crystal, symmetry, system, functional, result
NbPt8, I4/mmm, -, r2SCAN meta-GGA, N(E) within ~0.4 eV of E_F 0.781 states/eV per atom
ScAgZn2, Fm-3m, "neutral Ag vacancy, 32-atom cell, from the pure elements", DFT (PBEsol), defect formation energy 2.1 eV
Mg2Pd3Cu3, Pmmm, "Li on the Cu site (next to 4 Cu, 4 Mg and 4 Pd), 1 of 12 replaced", r2SCAN meta-GGA, substitution energy E_sub -0.2 eV
VCdI4, -, "neutral vanadium vacancy in a sheet, 36-atom simulation cell", HSEsol, theoretical energy separation between the highest filled and lowest empty states 1.242 eV; cell spin magnetic moment 13 μ_B; maximum local spin moment 2.821 μ_B
Sr2ZnSb2, Ibam, "Ge on the Sb site, 1 of 12 replaced", MACE-MPA-0 (machine-learned potential), substitution energy E_sub 1.1 eV
(100)-oriented orthorhombic AgInSe2 surface, -, 3.7 Å thick, r2SCAN meta-GGA, ionization potential 5.9 eV
Sr2LuBiO6, R-3, "W on the Bi site, 1 of 4 replaced", r2SCAN meta-GGA, "length of lattice vector a 5.917 Å; unit-cell edge length c 14.45 Å; doped-site bond distance d_avg, averaged over the 6 nearest neighbours 1.939 Å; change in cell volume per atom -0.455 %"
CaScAuSe3, P21/m, "Ag on the Ca site, 1 of 4 replaced", HSE06 hybrid DFT, theoretical largest gap near E_F 0.242 eV; theoretical energy separation between the highest filled and lowest empty states 0.000 eV